- δ-GaSe (P6₃mc, #186), 2D slab, 2-layer stack: HSE06@PBE CBM depth below vacuum 3.5 eV; vs experimental value: GaSe (phase not stated): electron affinity 3.35 eV
- rhombohedral HfZr₂Se₆ (R3̄, #148), 2D slab, 2-layer stack: DFT (PBE) VBM depth below vacuum 5.7 eV
- trigonal AlIn₂Ga₃As₆ (P31m, #157): PET-MAD-S 1.6 (machine-learned potential) volume 25 Å3/atom
- orthorhombic RbYCdAs₂ (Cmc2₁, #36), (010)-oriented surface, film 7.5 angstroms in thickness: DFT (PBEsol) E_surf 0.9 J m-2
- GaAl2N3 (P3m1), Hg substituting for Ga, 1 in 4: PBE+D3(BJ) net μ_spin per cell 1 μB, maximum site-projected spin moment 0.323 μB
- Cd2SnO4 (Pbam), (010) surface, 10.0 Å film: PBE+D3 CBM depth below vacuum 5.2 eV
- half-Heusler TaRuSb, Mn replacing Ru, sublattice concentration 1/8: DFT (PBE) substitutional energy 1.0 eV
- BiSb₃Se₂Te₂S₂, 2D slab: HSE06@PBE CBM depth below vacuum 4.3 eV
- HfZrS4, Ta substituting for Hf in a sheet, 25% Ta: DFT (r2SCAN) separation of the outermost nuclei along the surface normal 2.928 Å, average bond length at the dopant site (6 nearest neighbors) 2.471 Å, per-atom area change ΔA/A0 -2.122 %
- orthorhombic CrTiS₄ (Cmmm, #65), neutral vacancy on the Ti sublattice, 24-atom cell, chemical potentials of the pure elements: PET-OMat-S (machine-learned potential) formation enthalpy 6.1 eV
- nickeline (NiAs) (P63/mmc), (11-20) surface, 3.6 Å film: vdW-DF-C09 E_vac − EF 4.7 eV
- Lu2InAl2As (Amm2), (010) surface, 8.4 Å film: DFT (PBE) electronic density of states near the Fermi level (within about 0.2 eV) 0.334 states/eV per atom
- orthorhombic TaVN₂ (Imm2, #44), (100)-oriented surface, film 8.5 angstroms in thickness: DFT (PBEsol) E_vac − EF 4.3 eV
- quartz-type GeO₂, (0001)-oriented surface, film 7.6 angstroms in thickness: DFT (PBE) calculated band-gap energy 2.9 eV; vs experimental value: bulk GeO2 (hexagonal, quartz type, P3121): band gap 6.6 eV
- monoclinic Sc₂GaIn₃N₆ (C2/m, #12): DFT (PBEsol) average bond length from Sc to its 6 closest atoms 2.242 Å, average bond length from Ga to its 6 closest atoms 2.184 Å
- monoclinic PdAu (P2/m, #10), (001)-oriented surface, film 4.6 angstroms in thickness: DFT (PBEsol) mean nearest-neighbour distance 2.791 Å, film thickness measured between the outermost atomic centers 2.387 Å, shortest interatomic contact 2.776 Å
- orthorhombic Mg₆SiGe₂ (Immm, #71), neutral interstitial H atom, 36-atom cell, chemical potentials of the pure elements: DFT (r2SCAN) (remark: doubtful: it includes the strain energy of another functional's geometry) formation enthalpy 1.2 eV
- trigonal CoNiTe₄ (P3̄m1, #164), (101̄0)-oriented surface, film 6.6 angstroms in thickness: DFT (PBE) E_vac − EF 4.9 eV
- B4 MgO, (112̄0)-oriented surface, film 9.9 angstroms in thickness: vdW-DF-C09 (remark: doubtful: it includes the strain energy of another functional's geometry) E_surf 1.7 J m-2; vs experimental value: MgO (Fm-3m): mean surface energy 1 J/m² (298 K)
- monoclinic HfGeSi₄N₈ (Pm, #6): GFN1-xTB (tight binding) (remark: doubtful) electron effective mass 3.16 m0
- MnCu (R-3m), (11-20) surface, 5.1 Å film: DFT (PBE) (remark: not the ground state) E_surf 1.5 J m-2
- wurtzite ZnS (P63mc): DFT (LDA) calculated width of the largest electronic gap close to EF 1.785 eV, calculated HOMO-LUMO energy gap ΔEHL 1.785 eV; vs experimental value: band gap 3.91 eV (2H, 2 K, gap at Gamma)
- InGa2P3 (Imm2), (010) surface, 11.8 Å film: HSE06@PBE calculated smallest direct gap 2.202 eV
- γ-SnF₂, (001)-oriented surface, film 8.2 angstroms in thickness: DFT (PBE) CBM depth below vacuum 2.1 eV
- tetragonal SrCuMnAs₂ (I4̄m2, #119), (100)-oriented surface, film 6.0 angstroms in thickness: DFT (PBEsol) E_surf 1.2 J m-2
- hexagonal Zr₂N₂S (P6₃/mmc, #194), As replacing S, x_As = 25%: r2SCAN+D3(BJ) (remark: doubtful) net μ_spin per cell 0.102 μB, maximum site-projected spin moment 0.056 μB
- orthorhombic SiGe (Ama2, #40), (010)-oriented surface, slab thickness 22.2 Å, H-passivated: PBE0@PBE VBM depth below vacuum 5.2 eV
- CeS (Fm-3m), (110) surface, 16.1 Å film: SevenNet-0 (machine-learned potential) E_surf 1.0 J m-2
- trigonal Ge₂SiC (P3m1, #156), (112̄0)-oriented surface, film 5.2 angstroms in thickness: DFT (PBEsol) (remark: doubtful) electronic density of states near the Fermi level (within about 0.2 eV) 0.198 states/eV per atom
- spinel ZnGa2O4 (Fd-3m): HSE06@PBE calculated width of the largest electronic gap close to EF 3.976 eV, calculated HOMO-LUMO energy gap ΔEHL 3.976 eV
- ZnCd3Te3Se (R3m): DFT (LDA) harmonic average of the effective mass of holes over crystal directions 0.137 m0, arithmetic mean of the Voigt and Reuss shear moduli 17.58 GPa, Young's modulus (Voigt–Reuss–Hill average) 47.31 GPa, maximum zone-centre phonon frequency ω_max of the modelled cell 189.6 1/cm, ΔH_mix relative to ZnCd₃Te₄ (P4̄3m) and ZnCd₃Se₄ (P4̄3m) 11.73 meV atom⁻¹
- monoclinic MgPbZr₂S₆ (Pm, #6), neutral vacancy on the Zr sublattice, 30-atom cell, chemical potentials of the pure elements: r2SCAN+SOC (remark: doubtful: it includes the strain energy of another functional's geometry) formation enthalpy 5.2 eV